When mercury ferrite (Fd-3m, #227) is calculated with r2SCAN+rVV10, the shear modulus is 39 GPa and the Young's modulus of elasticity is 108 GPa.
We ran DD-RSH-CAM with spin-orbit coupling on RaAg2SiSe4 (I222, #23) and found that its computed VBM–CBM gap is 1.84 eV.
When BiZnF7 (bismuth zinc fluoride) (Imma, #74) is calculated with r2SCAN+rVV10, the shear modulus is 17 GPa and the Young's modulus of elasticity is 41 GPa.
We ran r2SCAN+rVV10 on a (100) slab of LiIr4Al3 intermetallic (I4/mmm, #139) and found that its surface energy γ is 2.77 J m⁻².